DFT results

compound & symmetry & functional & surface energy [J/m²] \\
\hline
magnesium polonide (10-10) surface & P63/mmc, hexagonal & r2SCAN+rVV10 & 0.5 \\
CaLaCoN2 (001) surface & Pnma, orthorhombic & r2SCAN meta-GGA & 1.0 \\